Calculated properties

crystal & symmetry & case & functional & remark & result \\
\hline
amorphous indium gallium zinc oxide with an atomic ratio of In:Ga:Zn = 3:2:1 & - & O atom (of a hydroxyl; neighbours Zn at 2.08 Å (which has 4 O), In at 2.15 Å (6 O), In at 2.32 Å (6 O); H at 0.999 Å; 1.0 Å from the defect) at interstitial H (charge +1; as a hydroxyl; nearest metals In at 2.5 Å, Zn at 2.5 Å, Zn at 2.8 Å, In at 2.9 Å and In at 3.0 Å) & HSE06 ΔSCF on r²SCAN geometries & a learned potential made the glass; without the cell's charged background, about 0.2 eV higher per unit of positive charge & O 1s chemical shift in binding energy, referenced to the average of all O sites in the defect-free film 1.33 eV \\
hydroxylated monoclinic HfO$_{2}$ ($\bar{1}$11) facet with 2.3 terminal OH and 2.3 μ-OH groups per nm² & - & O atom (in C11H19O2; bonded to C, and to Hf of the surface; accepting an H bond from O; one of 2 alike) of reacted 2,2,6,6-tetramethyl-3,5-heptanedione (enol) (split into C11H19O2 (on Hf) and H (on O)), adsorbate coverage of 0.57 per nm² & PBEsol ΔSCF on r²SCAN+rVV10 geometries & not checked against measurements; other products may be lower & core-level O 1s binding-energy shift (relative to O bonded to C in gaseous Hthd) -0.37 eV \\
clean GaN(10$\bar{1}$0) slab & - & O atom (bonded to O, and to Ga of the surface) of intact adsorbed O3, adsorbate coverage of 1.01 per nm² & r²SCAN ΔSCF on r²SCAN+rVV10 geometries & not checked against measurements; at best metastable, as a reacted form is lower; less sure, as electrons probably drifted into a level that the hole pulls down & O 1s BE shift (reference: O attached to O in O$_{3}$ vapor) -5.15 eV; core-hole relaxation part of ΔE$_{B}$(O 1s) w.r.t. O bound to a neighbouring O in gas-phase O$_{3}$ -2.70 eV \\
HfSiO4 & I41/amd & Al on Si's site next to P on Si's site, charge 0, atom: O with 1 P at 1.55 Å and 2 Hf at 2.20 to 2.36 Å, 1.5 Å from the defect & HSE06 ΔSCF on r²SCAN geometries & such values missed their lab check & binding-energy shift of the O 1s photoemission peak from its position in the defect-free material 1.15 eV \\
amorphous Al2O3 on amorphous InGaZn4O7 & - & O atom (bonded to 3 Al at 1.73 to 2.01 Å; 1.4 Å from the defect's centre; 2.3 Å into the amorphous Al2O3 from the interface) at an O vacancy with added 2 H (charge +2; 1.4 Å into the amorphous Al2O3 from the interface) in a stack & HSE06 ΔSCF & atoms' shifts narrowly missed their lab check; one small model of the interface; includes a wider rearrangement of the stack & ΔBE(O 1s) vs. the interior mean of defect-free amorphous Al$_{2}$O$_{3}$ 0.62 eV \\
α-quartz SiO$_{2}$(10$\bar{1}$0) with 7.6 vicinal silanols per nm² & - & O atom (bonded to O and Si of the surface) of adsorbed atomic O, adsorbate coverage of 0.76 per nm² & PBEsol ΔSCF on r²SCAN+rVV10 geometries & not checked against measurements; at best metastable, as a reacted form is lower; a bond of the surface opens; less sure, as electrons probably drifted into a level that the hole pulls down & XPS chemical shift of O 1s vs. O bonded to 2 H in H$_{2}$O(g) -0.74 eV \\
amorphous Al$_{2}$O$_{3}$ on single-layer MoS$_{2}$ & - & O atom (bonded to 2 Al at 1.70 to 1.71 Å with an angle of 111°; 0.0 Å from the defect's centre; 1.6 Å into the amorphous Al2O3 from the interface) at an O dangling bond (backed by two Al) (charge -1; 1.6 Å into the amorphous Al2O3 from the interface) in a stack & r²SCAN ΔSCF on HSE06+D3(BJ) geometries & atoms' shifts narrowly missed their lab check; one small model of the interface & O 1s chemical shift relative to the same atom in the absence of the defect -4.25 eV \\
ZrO$_{2}$/SiO$_{2}$/Si(001) & - & O atom (bonded to 2 Si at 1.65 to 1.66 Å with an angle of 142°; 3.0 Å from the defect's centre; 0.1 Å into the Si from the Si/SiO2 interface at the channel's upper face) at interstitial H (charge 0; spin moment 1 μB; 1.3 Å into the amorphous SiO2 from the Si/SiO2 interface at the channel's upper face) in a stack & r²SCAN ΔSCF on HSE06 geometries & atoms' shifts narrowly missed their lab check; one small model of the interface; the mean of any spin-split line & O 1s chemical shift relative to the same atom in the absence of the defect -0.03 eV \\
hydroxylated monoclinic ZrO$_{2}$ ($\bar{1}$11) facet with 4.5 μ-OH groups per nm² & - & O atom (bonded to C; accepting an H bond from O; one of 5 alike) of intact adsorbed dicobalt hexacarbonyl tert-butylacetylene, adsorbate coverage of 0.75 per nm² & HSE06 ΔSCF on r²SCAN+rVV10 geometries & not checked against measurements; at best metastable, as a reacted form is lower; less sure, as electrons probably drifted into a level that the hole pulls down & core-level O 1s binding-energy shift (relative to O bonded to C in gaseous CCTBA) -0.64 eV \\
Hf$_{0.5}$Zr$_{0.5}$O$_{2}$/SiO$_{2}$/Si(001) & - & O atom (bonded to 3 Si at 1.75 to 1.86 Å; 4.3 Å from the defect's centre; 0.1 Å into the amorphous SiO2 from the Si/SiO2 interface at the channel's lower face) at an O vacancy (charge +2; 1.7 Å into the amorphous SiO2 from the SiO2/Hf0.5Zr0.5O2 interface nearest the channel's lower face) in a stack & r²SCAN ΔSCF on HSE06 geometries & atoms' shifts narrowly missed their lab check; one small model of the interface & E$_{B}$(O 1s) − mean E$_{B}$(O 1s, interior of defect-free a-SiO$_{2}$ on the upper channel face) 1.17 eV \\
amorphous In-Zn-O with In:Zn = 1:1 & - & O atom (neighbours Zn at 1.99 Å (which has 4 O), Zn at 2.05 Å (4 O), Zn at 2.06 Å (4 O), In at 2.26 Å (5 O)), no defects, quench #6 & HSE06 ΔSCF on r²SCAN geometries & not checked against measurements; a learned potential made the glass & O 1s chemical shift in binding energy, referenced to the average of all O sites in the defect-free film -0.01 eV \\
model 2 of the amorphous SiO$_{2}$/amorphous InGaZnO$_{4}$ heterostructure & - & O atom (bonded to 2 Si at 1.61 to 1.62 Å with an angle of 142°; 2.9 Å from the defect's centre; 2.4 Å into the amorphous SiO2 from the interface) at an O vacancy with added Cl (charge +1; 0.4 Å into the amorphous SiO2 from the interface) in a stack & HSE06 ΔSCF & atoms' shifts narrowly missed their lab check; one small model of the interface; includes a wider rearrangement of the stack; includes this model's interface dipole & ΔBE(O 1s) vs. the interior mean of defect-free amorphous InGaZnO$_{4}$ 2.32 eV \\
amorphous Al$_{2}$O$_{3}$ on an amorphous InGaZnO$_{4}$ substrate & - & O atom (bonded to 3 Al at 1.77 to 2.00 Å; 2.2 Å from the defect's centre; 5.4 Å into the amorphous Al2O3 from the other interface) at an O vacancy (charge +2; 5.1 Å into the amorphous Al2O3 from the interface) in a stack & HSE06 ΔSCF & atoms' shifts narrowly missed their lab check; one small model of the interface; includes a wider rearrangement of the stack & ΔBE(O 1s) vs. the interior mean of defect-free amorphous Al$_{2}$O$_{3}$ 1.13 eV \\
amorphous In-Zn-O with In:Zn = 1:2 & - & O atom (neighbours Zn at 1.96 Å (which has 4 O), Zn at 1.99 Å (4 O), Zn at 1.99 Å (5 O), In at 2.19 Å (4 O); 2.51 Å from the defect) at an O vacancy with one H 2.9 Å away (charge -1; as H on metal; the missing O was bonded to 1 In and 3 Zn; the metals nearest to the vacant site are Zn at 1.5 Å, Zn at 1.6 Å, Zn at 1.9 Å, In at 2.7 Å and In at 2.9 Å) & r²SCAN ΔSCF & not checked against measurements; a learned potential made the glass; metals trap two of the electrons, and in HSE06 such forms are almost never as stable as charge +1; without the cell's charged background, about 0.2 eV higher per unit of positive charge & O 1s chemical shift in binding energy, referenced to the average of all O sites in the defect-free film -0.03 eV \\
hydroxylated wz-ZnO(0001) (5.6 μ-OH nm⁻²) & - & O atom (in C2H7InNO; bonded to H and In) of the adsorbed product of the step O-In(NMe2)2* + H2O → O-In(NMe2)(OH)* + HNMe2 (earlier: In(NMe2)3 monomer binds at O-H and loses NMe2 as HNMe2), adsorbate coverage of 0.92 per nm² & HSE06 ΔSCF on r²SCAN+rVV10 geometries & not checked against measurements; the slab has an unscreened polarization field; the product may have lower forms & XPS chemical shift of O 1s vs. O bonded to 2 H in H$_{2}$O(g) -5.82 eV \\
amorphous Ga-Zn-O with Ga:Zn = 1:5 & - & O atom (neighbours Zn at 2.01 Å (which has 4 O), Zn at 2.01 Å (4 O), Zn at 2.02 Å (4 O), Zn at 2.06 Å (4 O)), no defects, quench #4 & LAK ΔSCF on r²SCAN geometries & not checked against measurements; a learned potential made the glass & O 1s chemical shift in binding energy, referenced to the average of all O sites in the defect-free film 0.12 eV \\